Crystal; Symmetry; Functional; Calculated electronic band gap [eV]; measured
K3CuTe2; R-3c; DFT-HSE06; 2.92; -
As4O6; I-43m; r2SCAN+rVV10; 3.42; As4O6 (monoclinic, P21/c): band gap = 4.0 eV
Hf2SnO6; Pbcn; DFT-r2SCAN; 4.32; -
WMo2Se6; Cmcm; DFT-HSE06; 1.58; -